compound & symmetry & functional & remark & energy of mixing from Th2Zn and La2Zn in the I4/mcm structure [meV/atom] \\
\hline
intermetallic LaThZn & Ima2 & TPSS & doubtful: it includes the strain energy of another functional's geometry & 42.43 \\